With DFT-r2SCAN, we obtain for a near-interface V_O for SiO2 on polar 4H-SiC faces, model 3 (0.6 Å into the amorphous SiO2 from interface 1, the Si face, (0001), of 4H-SiC against SiO2, total charge 0, reaction: Si-Si + H2 → Si-H + H-Si) (remark: one path at one site in one model; only H's modes are counted; not checked against measurements) a ΔZPE of the forward barrier for H of 0.047 eV, a zero-point vibrational energy (ZPVE) correction to the forward barrier height, deuterium case of 0.033 eV, a zero-point energy correction to the reverse barrier for hydrogen of -0.133 eV, a ZPE correction to the reverse activation energy (D) of -0.094 eV, a ZPE(final state) − ZPE(initial state), H isotope of 0.180 eV and a difference in zero-point energy between products and reactants, with deuterium of 0.127 eV.